DFT results

GaIn3P3Sb (Cm) by HSE06 hybrid DFT => formation enthalpy -0.23 eV/atom
KLiPdF6 (P312), keeping the RbLiPdF6 lattice by r2SCAN meta-GGA => computed direct band gap 2.845 eV
NbPt2 (Immm), keeping the NbCo2 lattice by PET-OMat-S (machine-learned potential) (remark: without LO-TO splitting) => maximum zone-center phonon frequency (no LO-TO splitting) 299 cm-1
alpha-oxygen (C2/m), at 1.5 gigapascals by r2SCAN+SOC => magnetic moment per atom 1.00 μB/atom
TiNiRu5 (P4/mmm) by DFT (PBEsol) => computed E_gap 0.00 eV
MnCoNiTl (F-43m), keeping the MnCoNiSn lattice by HSE06 hybrid DFT => density of states within about 0.2 eV of the Fermi energy 0.359 states/eV per atom, spin polarization near the Fermi level -24.71 %, maximum local spin moment 4.139 μB
Mg3Al (Fm-3m) by HSE06 hybrid DFT => density of states within about 0.2 eV of the Fermi energy 0.349 states/eV per atom, average electron speed at the Fermi level 12.39 10⁵ m/s
Ga2Al2NP3 (C2) by GFN1-xTB (tight binding) => Debye temperature (elastic) 435.5 K
ScAsO3 (R3m) by r2SCAN meta-GGA => electron band mass 1.16 m0
SnPbGe3Si3 (Pm), +1.6% equibiaxial strain in (001), other strain components zero by PBEsol0 => computed E_gap 0.82 eV
Ge2MnTe4 (C2/m) by r2SCAN+rVV10 => density of states within about 0.4 eV of the Fermi energy 0.405 states/eV per atom, spin polarization near the Fermi level 12.84 %, maximum local spin moment 4.131 μB
LiS8 (C2/m) by rVV10 (remark: without LO-TO splitting) => maximum zone-center phonon frequency (no LO-TO splitting) 665 cm-1